DFT results

formula  system  method  result
aqueous [Sc(HO2)3(H2O)3]  distorted dodecahedral, singlet, ligand bound by 3 O and 2 OH, protonated at O and coordinated O ×2; ligand, in any protonation state: peroxide  ωB97M-V/SMD//B3LYP-D4 with no outer waters  net atomic charge of scandium from intrinsic atomic orbitals 1.33 e; average net charge per HO2 ligand from IAO population analysis -0.58 e; mean IAO partial charge on the H₂O ligands 0.13 e; IAO partial charge of the most positively charged hydrogen atom 0.431 e
[ScF4(H2O)2]⁻(aq)  octahedrally coordinated, singlet spin state  ωB97M-V/SMD//B3LYP-D4 with no outer waters  net atomic charge of scandium from intrinsic atomic orbitals 1.43 e; mean q_IAO per F ligand -0.67 e; mean IAO partial charge on the H₂O ligands 0.13 e; IAO partial charge of the most positively charged hydrogen atom 0.429 e
[Sc(OH)(H2O)5]²⁺(aq)  octahedrally coordinated, singlet spin state  ωB97M-V/SMD//B3LYP-D4 with no outer waters  net atomic charge of scandium from intrinsic atomic orbitals 1.42 e; mean IAO partial charge on the H₂O ligands 0.20 e; hydroxo ligand charge q(OH) from IAO population analysis -0.40 e; IAO partial charge of the most positively charged hydrogen atom 0.446 e